- La-Ag-Bi compound La3Ag3Bi4 (No. 220), temperature: 300: r²SCAN lattice thermal conductivity along [001] at 300 K obtained by solving the BTE with r2SCAN force constants 1.45 W/(m·K)
- In2P3N7 (No. 113), temperature: 300: r²SCAN lattice thermal conductivity along [001] at 300 K obtained by solving the BTE with r2SCAN force constants 1.49 W/(m·K)
- ZnBe2Se3 (Imm2), temperature: 300: r²SCAN lattice thermal conductivity along [001] at 300 K obtained by solving the BTE with r2SCAN force constants 22.13 W/(m·K)
- calcium tantalum oxide CaTa2O4 (No. 57), temperature: 300: r²SCAN lattice thermal conductivity along [001] at 300 K obtained by solving the BTE with r2SCAN force constants 47.07 W/(m·K)
- wurtzite GaAs (P63mc), temperature: 300: r²SCAN lattice thermal conductivity along [001] at 300 K obtained by solving the BTE with r2SCAN force constants 36.59 W/(m·K); vs experimental value: GaAs (F-43m): thermal conductivity 46 W/(m K) (typical value)
- AgCuSiTe3 (No. 9), temperature: 300: r²SCAN lattice thermal conductivity along [001] at 300 K obtained by solving the BTE with r2SCAN force constants 1.72 W/(m·K)
- HgAl2SiAs4 (No. 121), temperature: 300, grain: 50: r2SCAN+rVV10 lattice thermal conductivity along [001] at 300 K obtained by solving the BTE with r2SCAN force constants 7.23 W/(m·K), fraction of lattice thermal conductivity κL retained in 50 nm grains at 300 K in r2SCAN with van der Waals interactions 40 %
- LiSi3As3 (No. 55), temperature: 300: r2SCAN+rVV10 lattice thermal conductivity along [001] at 300 K obtained by solving the BTE with r2SCAN force constants 20.46 W/(m·K)
- zinc indium phosphide Zn15In2P12 (No. 15), temperature: 300: r²SCAN lattice thermal conductivity along [001] at 300 K obtained by solving the BTE with r2SCAN force constants 0.50 W/(m·K)
- copper niobium oxide CuNb3O8 (No. 2), temperature: 300: r²SCAN lattice thermal conductivity along [001] at 300 K obtained by solving the BTE with r2SCAN force constants 2.65 W/(m·K)
- 3C-SiC (F-43m), temperature: 300, grain: 20: r²SCAN lattice thermal conductivity along [001] at 300 K obtained by solving the BTE with r2SCAN force constants 491.70 W/(m·K); vs experimental value: thermal conductivity 500 W/(m K) (3C, 298 K)
- pyrite-type RuTe2, temperature: 300: r²SCAN lattice thermal conductivity along [001] at 300 K obtained by solving the BTE with r2SCAN force constants 17.01 W/(m·K), r2SCAN isotope effect P = (κ_pure − κ_nat)/κ_nat on the lattice thermal conductivity at 300 K 13.7 %